1. tetragonal Ga2BiSb (space group I-42d), wavelength: 633, thickness: 10: DFT (PBEsol) reflectance at 633 nm 42 %, plasmonic quality −ε1/ε2 at 633 nm 0.00, lightness L* 70, redness a* 4, yellowness b* -5, chroma C* 7
2. spinel Ni2CoO4 (space group Fd-3m), wavelength: 633, thickness: 10: DFT (r2SCAN) reflectance at 633 nm 30 %, plasmonic quality −ε1/ε2 at 633 nm 0.00, lightness L* 60, redness a* 5, yellowness b* -3, chroma C* 5
3. trigonal Sb3Te2 (space group P-3m1), wavelength: 633, thickness: 10: DFT (r2SCAN) reflectance at 633 nm 75 %, plasmonic quality −ε1/ε2 at 633 nm 0.52, lightness L* 90, redness a* 0.00, yellowness b* -2, chroma C* 2
4. monoclinic Cu2ZrTe3 (space group C2/m), wavelength: 633, thickness: 10: DFT (PBEsol) reflectance at 633 nm 43 %, plasmonic quality −ε1/ε2 at 633 nm 0.00, lightness L* 71, redness a* -1, yellowness b* 3, chroma C* 3